* Ga2AlNP2 in Cm, (010) surface, 7.3 Å film: PET-MAD-S 1.6 (machine-learned potential) surface energy 0.9 J/m2